Computed values

Formula, System, Functional, Remark, Result
"In2O3:Br (Ia-3, 4.17% of O sites, [Br] = 1.9×10²¹ cm⁻³)", "periodic array of neutral dopants, at the undoped r2SCAN lattice, no spin-orbit coupling", HSE06 on r2SCAN geometries, not checked against measurements, "VBM energy of the doped crystal relative to the pristine VBM, after alignment at the host cores -0.048 eV; unfolded spectral weight of the valence band maximum 91 %; bromine character of the valence band edge 3.9 %; dopant-induced CB edge shift (host-core reference) -0.190 eV; conduction-band-edge spectral weight after doping 96 %; percentage contribution of bromine to the conduction band minimum (CBM) 1.9 %"
"Br-substituted ZnSe (F-43m, Se-site dopant fraction 6.25%, dopant concentration 1.4×10²¹ cm⁻³)", "periodic array of neutral dopants, at the undoped r2SCAN lattice, no spin-orbit coupling", TASK on r2SCAN geometries, not checked against measurements, "VBM energy of the doped crystal relative to the pristine VBM, after alignment at the host cores -0.115 eV; unfolded spectral weight of the valence band maximum 95 %; bromine character of the valence band edge 1.5 %; dopant-induced CB edge shift (host-core reference) -0.150 eV; conduction-band-edge spectral weight after doping 99 %; percentage contribution of bromine to the conduction band minimum (CBM) 2.1 %"
"GaP:Se (F-43m, N_Se = 7.7×10²⁰ cm⁻³, 3.12% of P sites)", "periodic array of neutral dopants, at the undoped r2SCAN lattice, no spin-orbit coupling", DFT (r2SCAN), not checked against measurements, "VBM energy of the doped crystal relative to the pristine VBM, after alignment at the host cores -0.059 eV; unfolded spectral weight of the valence band maximum 99 %; selenium character of the valence band edge 1.8 %; dopant-induced CB edge shift (host-core reference) -0.067 eV; conduction-band-edge spectral weight after doping 88 %; percentage contribution of selenium to the conduction band minimum (CBM) 3.5 %"
β-Ga2O3 (space group C2/m) doped with 6.3×10²⁰ cm⁻³ La substituting for 1.67% of the Ga, "periodic array of neutral dopants, site beside 6 O, at the undoped r2SCAN lattice, no spin-orbit coupling", DFT (r2SCAN), not checked against measurements, "VBM energy of the doped crystal relative to the pristine VBM, after alignment at the host cores 0.000 eV; unfolded spectral weight of the valence band maximum 94 %; lanthanum character of the valence band edge 0.3 %; dopant-induced CB edge shift (host-core reference) 0.072 eV; conduction-band-edge spectral weight after doping 95 %; percentage contribution of lanthanum to the conduction band minimum (CBM) 0.2 %"
"Ge-substituted AlAs (F-43m, Al-site dopant fraction 6.25%, dopant concentration 1.4×10²¹ cm⁻³)", "periodic array of neutral dopants, at the undoped r2SCAN lattice, no spin-orbit coupling", TASK on r2SCAN geometries, not checked against measurements, "VBM energy of the doped crystal relative to the pristine VBM, after alignment at the host cores -0.028 eV; unfolded spectral weight of the valence band maximum 99 %; germanium character of the valence band edge 1.3 %; valence band edge spin splitting (minority minus majority) 0.036 eV; dopant-induced CB edge shift (host-core reference) -0.049 eV; conduction-band-edge spectral weight after doping 98 %"
"CdTe:Br (F-43m, N_Br = 2.3×10²⁰ cm⁻³, 1.56% of Te sites)", "periodic array of neutral dopants, at the undoped r2SCAN+rVV10 lattice, no spin-orbit coupling", TASK on r2SCAN geometries, not checked against measurements, "VBM energy of the doped crystal relative to the pristine VBM, after alignment at the host cores -0.025 eV; unfolded spectral weight of the valence band maximum 96 %; bromine character of the valence band edge 0.1 %; dopant-induced CB edge shift (host-core reference) -0.066 eV; conduction-band-edge spectral weight after doping 98 %; percentage contribution of bromine to the conduction band minimum (CBM) 0.6 %"
Ia-3 phase of In2O3 with cerium incorporated at 3.12% of its indium sites (9.5×10²⁰ dopants per cm³), "periodic array of neutral dopants, site beside 6 O, at the undoped r2SCAN lattice, site symmetry 2, no spin-orbit coupling", DFT (r2SCAN), "not checked against measurements; another form is close in energy, and other methods may prefer it; dopant states pin the Fermi level, so the carrier count is an estimate", "VBM energy of the doped crystal relative to the pristine VBM, after alignment at the host cores -0.042 eV; unfolded spectral weight of the valence band maximum 96 %; cerium character of the valence band edge 0.3 %; valence band edge spin splitting (minority minus majority) 0.000 eV; dopant-induced CB edge shift (host-core reference) 0.098 eV; conduction-band-edge spectral weight after doping 94 %"
anatase TiO2 (I41/amd) with Ce at 3.12% of the Ti positions and a dopant density of 9.1 × 10²⁰ /cm³, "periodic array of neutral dopants, at the undoped r2SCAN lattice, no spin-orbit coupling", DFT (r2SCAN), not checked against measurements, "VBM energy of the doped crystal relative to the pristine VBM, after alignment at the host cores -0.019 eV; unfolded spectral weight of the valence band maximum 96 %; cerium character of the valence band edge 1.5 %; dopant-induced CB edge shift (host-core reference) 0.029 eV; conduction-band-edge spectral weight after doping 93 %; percentage contribution of cerium to the conduction band minimum (CBM) 0.2 %"